[r2SCAN meta-GGA] 3R-niobium diselenide: width of the transparency window above the lowest plasmon = 0.39 eV, spectral width of the hyperbolic region = 0.00 eV, chroma in the L*a*b* color space = 10, CIELAB lightness = 65, red–green coordinate a* = 1, b* component in CIE L*a*b* color space = -10
[r2SCAN meta-GGA] Hf₃N₄Sr (P6₃/mmc): width of the transparency window above the lowest plasmon = 0.42 eV, spectral width of the hyperbolic region = 0.15 eV, chroma in the L*a*b* color space = 70, CIELAB lightness = 83, red–green coordinate a* = 6, b* component in CIE L*a*b* color space = 70